Simulation summary

## CO2(ads) on O-precovered Rh(111) with an O areal density of 6.0 × 10^14 cm⁻², A = 1.01 nm²
rev-vdW-DF2 results
maximum O-C bond length within the adsorbate: 1.18 Å

## Al(C2H5)(hfac) adsorbed on Al-terminated θ-CuAl2(001), hfac: hexafluoroacetylacetonate
rev-vdW-DF2 results
maximum O-C bond length within the adsorbate: 1.46 Å
maximum C-F bond length within the adsorbate: 1.36 Å

## BHOC(CH3)(CHC(CH3)(O)) on the (111) surface of nickel
rev-vdW-DF2 results
maximum O-C bond length within the adsorbate: 1.42 Å
d_max(C-C) within the adsorbate: 1.51 Å

## SiH3OC(CF3)(CHC(CF3)(O)) adsorbed on Ir(111)
rev-vdW-DF2 results
remark: some starts fell apart, so it may be short-lived
maximum O-C bond length within the adsorbate: 1.32 Å
d_max(C-C) within the adsorbate: 1.56 Å
O–Si bond length in the adsorbate: 1.71 Å
maximum Si-H bond length within the adsorbate: 1.49 Å
maximum C-F bond length within the adsorbate: 1.36 Å